When the prereaction complex for gas-phase formation of RhCl5 from RhCl3 and Cl2 by oxidative addition (OA) (singlet) is calculated with ωB97X-D3(BJ) (remark: a ground state's spin is unsure), the ΔS(298 K, 1 bar) relative to separated reactants is -129.7 J/(mol K).
When an O atom (bonded to 1 In, 2 Ga and 1 Zn; 3.33 Å from the defect) at an O vacancy with one H 3.5 Å away (charge -1; as H on metal; the missing O was bonded to 3 In and 1 Ga; the metals nearest to the vacant site are In at 1.6 Å, In at 1.8 Å, In at 2.2 Å, Zn at 3.5 Å and Ga at 3.6 Å) in a-InGaZnO4 is calculated with LAK on r2SCAN geometries (remark: such values missed their lab check; a learned potential made the glass; metals trap two of the electrons, and in HSE06 such forms are almost never as stable as charge +1), the C_Q (e²qQ/h) of ¹⁷O is 3.32 MHz.
We ran optB88-vdW//rev-vdW-DF2 on the TiSi2(131) surface step CH3CH(CH3)O(ad) → CH3CH(CH2)O(ad) + H(ad) (Strukturbericht C54, Si/Ti-terminated, cell edges a < b < c) (remark: the same calculation in rev-vdW-DF2 missed its lab check) and found that its activation barrier relative to the adsorbed reactant is 1.37 eV.
When CCHCO adsorbed on Pt(111) is calculated with rev-vdW-DF2, the shortest adsorbate-to-substrate C–Pt bond distance is 1.97 Å, the longest intra-adsorbate C-C bond length is 1.51 Å, the internal C-H bond length of the adsorbate is 1.10 Å and the internal C-O bond length of the adsorbate is 1.20 Å.
When the reaction Co(acac)3* → Co(CH3C(O)CHC(CH2)O)(acac)2* + H* on Si-terminated CoSi2(111) precovered with 6.1 H per nm² (1.49 nm² cell, acac: acetylacetonate) is calculated with optB88-vdW//rev-vdW-DF2 (remark: the same calculation in rev-vdW-DF2 missed its lab check on clean surfaces' barriers; it binds differently on the clean surface), the ΔΔE_TS (covered − clean, each vs. gas phase) is 0.01 eV.
We ran PBEsol on r2SCAN geometries on vacancy-assisted Al migration in hafnium monocarbide [Fm-3m] (on Hf's site, paired with a vacancy of Hf) (remark: the same calculation in r2SCAN missed its lab check; a lower path may be missing) and found that its diffusion activation energy at constant vacancy concentration is 3.76 eV.
We ran r2SCAN + transition-state theory on hydrogen interstitial (H_i) in amorphous Ga2O3 (180-atom sample no. 4) (remark: a learned potential made the glass; the activation energy is too high, to judge by measurements) and found that its lg(D / cm² s⁻¹) at 100 °C, Fermi level at E_C, with trapping at charge -1 is -16.1, its lg(D / cm² s⁻¹) at 200 °C, Fermi level at E_C, with trapping at charge -1 is -13.1 and its lg(D / cm² s⁻¹) at 300 °C, Fermi level at E_C, with trapping at charge -1 is -11.2.
When IrCl3 adsorbed on Si-terminated IrSi(011) (axes b < a < c) precovered with 12.7 H per nm² (1.57 nm² cell) is calculated with RPBE//rev-vdW-DF2 (remark: the same calculation in rev-vdW-DF2 missed its lab check on clean surfaces; it may split as it lands), the adsorption energy E_ads (negative = bound) is -2.58 eV.
We ran HSE06 ΔSCF on r2SCAN+rVV10 geometries on a C atom (in C2H6N; bonded to 3 H and N; one of 2 alike) of the adsorbed product of the step SiH(NMe2)3 → SiH(NMe2)2* + NMe2* on unfunctionalized (10-10) face of ZnO in the wurtzite structure (coverage 0.75 per nm²) (remark: not checked against measurements; the product may have lower forms) and found that its chemical shift ΔE_b of the C 1s core level relative to C with 3 H and one N as bonded neighbours in an isolated HSi(NMe2)3 molecule is -1.00 eV.
When a Fe interstitial defect in wurtzite gallium(III) nitride [P63mc] (charge +2, 4 unpaired electrons, no free-carrier scattering, 1e20 defects/cm³) is calculated with PBEsol (partly with r2SCAN force constants) + T-matrix and Boltzmann transport (remark: the same calculation in r2SCAN missed its lab check on dopants that give free carriers; the defect's scattering is probably a little low; leaves out scattering by the defect's spin or reorientation), the lattice thermal conductivity perpendicular to the c axis at 300 K is 90.9 W m⁻¹ K⁻¹ and the c-axis lattice thermal conductivity κ_L at 300 K is 87.6 W m⁻¹ K⁻¹.
We ran LAK on r2SCAN geometries on an O atom (bonded to 4 In and 1 Zn; 3.00 Å from the defect) at an O vacancy with one H 2.2 Å away (charge -1; as H on metal; the missing O was bonded to 1 Ga and 2 Zn; the metals nearest to the vacant site are In at 1.6 Å, In at 1.8 Å, Ga at 2.5 Å, Zn at 2.6 Å and Zn at 3.2 Å) in amorphous 2:1:3 indium-gallium-zinc oxide (remark: such values missed their lab check; a learned potential made the glass; the structure isn't a minimum in HSE06; metals trap two of the electrons, and in HSE06 such forms are almost never as stable as charge +1; includes a lasting rearrangement of the glass) and found that its C_Q (e²qQ/h) of ¹⁷O is -0.98 MHz.
We ran B3LYP-D4/C-PCM on the intermediate in the aqueous oxidation of the Si-Si bond of SiH(OH)2-SiH3 (a cluster model of silicon) by H2O2 with F⁻ (3 further explicit waters, etchant at 1 mol/L, its parts already together, multistep oxidation; at this point: adduct) and found that its Si–Si distance to the leaving group is 2.364 Å.
We ran r2SCAN+rVV10 on the reaction Si-O + CH3OH → Si-OCH3 + H-O of one molecule with one Si-O bond in porous low-k organosilicate glass (SiCOH) with two methyl groups per three Si atoms (simulated as Si27C18O45H54) (at one 1.64 Å bond picked for a low transition state, with the attacked Si bonded to 3 O and 1 C, and the leaving O to 2 Si at an angle of 128° to the bond, with the molecule beside it, before it reacts) (remark: the glass is a bond-switching model) and found that its Bader effective charge of the Si being attacked is 3.14 e, its Bader charge of the leaving oxygen is -1.64 e, its Bader charge on the O atom of the molecule is -1.17 e and its partial charge (Bader) on the transferred H is 0.62 e.
When gaseous CdH2 (name: cadmium dihydride) is calculated with binary-encounter-Bethe (BEB) theory on G0W0 levels//ωB97X-D3(BJ) (remark: not checked against measurements), the total electron-impact ionization cross section at 12 eV is 0.312 Å², the total electron-impact ionization cross section at 15 eV is 1.12 Å², the total electron-impact ionization cross section at 20 eV is 2.26 Å², the total electron-impact ionization cross section at 30 eV is 4.00 Å², the total electron-impact ionization cross section at 50 eV is 5.29 Å² and the total electron-impact ionization cross section at 70 eV is 5.55 Å².
When ZrCl4 on MgO(111) after fluorination, bearing 13.1 bridging F per square nanometre (coverage 1.09 per nm², intact) is calculated with HSE06-D3//r2SCAN+rVV10 (remark: not checked against measurements), the adsorption energy (negative if bound) is -0.66 eV.
We ran DD-r2SCAN on a defect pair of a N-on-O substitution and a Ga-on-Hf substitution in hafnium zirconate [Pc] (an ordered alloy, in its lowest form at each charge) (remark: its two charges lie on unlike sites or axes; not checked against measurements) and found that its E(2+/+) - E_VBM is 2.16 eV, its shift per unit pressure of the (+2/+1) defect level measured from the valence band edge, E_T − E_V is 3 meV/GPa and its linear pressure coefficient of E_CBM − ε(+2/+1) is 10 meV/GPa.